V_O in a TiN(001)/m-HfO2(010)/TiN(001) stack (interface #2, 4.2 Å from the electrode's outermost atomic layer, in the monoclinic phase of HfO2, CN = 3 (Hf), 9.4×10¹³/cm²) was studied in r²SCAN (remark: one site in one model; includes another atom's leaving its site; not checked against measurements), where its defect formation energy at the electrode Fermi level, referenced to O2 molecules equals 6.33 eV, its E_scav of this O onto an interior N site of the electrode, that N pushed towards or into the interface (negative = favourable) equals 6.42 eV, its energy cost of moving oxygen from this site into an existing nitrogen vacancy in the electrode (negative when favourable) equals 1.76 eV and its segregation energy of this site's O to the nearer interface (negative = segregation favored) equals 0.45 eV.